Simulation summary

According to r²SCAN, one F atom replacing one O atom in amorphous In-Ga-Zn oxide (In:Ga:Zn atomic ratio 2:1:1) (at an O site originally bonded to Zn at 1.91 Å, Zn at 1.95 Å, In at 2.18 Å, In at 2.28 Å, Fermi level at the conduction band minimum, against ½F2 and ½O2) (remark: a learned potential made the glass; not checked against measurements; one site in one model; in a larger cell the conduction band may take its electrons; includes a lasting rearrangement of the glass) has an E_form, charge state -1 of 1.43 eV.

According to transition-state theory on r2SCAN+rVV10, HfCl4 adsorbed on a full inhibitor layer of pyridine (bound by pyridine → pyridine*; 2.5 per nm²), less one molecule per cell, on bare Ru(0001) (1.57 nm² cell, gas at 10 Pa) (remark: not checked against measurements; with estimated vibrations) has a lg θeq for molecular adsorption at 250 °C, with no reactions considered of 0.0.